Simulation summary

Q: What does DFT (r2SCAN) give for neutral B on the C site (B<sub>C</sub>) in LaB<sub>2</sub>C (R-3m) (supercell of 48 atoms)?
A: The density of states within about 0.4 eV of the Fermi energy is 0.278 states/eV per atom.